DFT results

The (100) surface of TiAu4 (I4/m) (12.9 Å film) was studied in LDA, where its N(E) within ~0.2 eV of E_F equals 0.550 states/eV per atom.